{"formula": "PbMg3Zn20O24", "sg": "R3", "xc": "hybrid DFT (HSE06)", "net magnetic moment μ [μ_B/atom]": 0.00}
{"formula": "monoclinic Mg2S2Cl3", "sg": "C2", "xc": "DFT (r2SCAN)", "net magnetic moment μ [μ_B/atom]": 0.00}
{"formula": "tetragonal CaCeAlO4", "sg": "I4mm", "xc": "r2SCAN+U", "remark": "the magnetic order is undecided", "net magnetic moment μ [μ_B/atom]": 0.14}
{"formula": "monoclinic Sc4Zr3Ta4C8", "sg": "C2/m", "xc": "DFT (r2SCAN)", "net magnetic moment μ [μ_B/atom]": 0.00}
{"formula": "BaWO4-II", "xc": "DFT (r2SCAN)", "net magnetic moment μ [μ_B/atom]": 0.00}
{"formula": "monoclinic Li3Ga5N6", "sg": "Cm", "xc": "hybrid DFT (HSE06)", "net magnetic moment μ [μ_B/atom]": 0.00}
{"formula": "orthorhombic CaAgGe", "sg": "Pnma", "xc": "DFT (r2SCAN)", "net magnetic moment μ [μ_B/atom]": 0.00}
{"formula": "K2ZnZrSeS3", "sg": "Cm", "xc": "DFT (r2SCAN)", "net magnetic moment μ [μ_B/atom]": 0.00}
{"formula": "cubic ErHfN2", "sg": "Fd-3m", "xc": "DFT (r2SCAN)", "remark": "4f moments left out", "net magnetic moment μ [μ_B/atom]": 0.00}
{"formula": "CsSrMnCrN4", "sg": "Pbcm", "xc": "DFT (r2SCAN)", "remark": "the magnetic order is undecided", "net magnetic moment μ [μ_B/atom]": 0.00}
{"formula": "trigonal SrGeTeO6", "sg": "P312", "xc": "DFT (r2SCAN)", "net magnetic moment μ [μ_B/atom]": 0.00}
{"formula": "tetragonal Sc2Zr8O19", "sg": "P-4m2", "xc": "r2SCAN+rVV10", "net magnetic moment μ [μ_B/atom]": 0.00}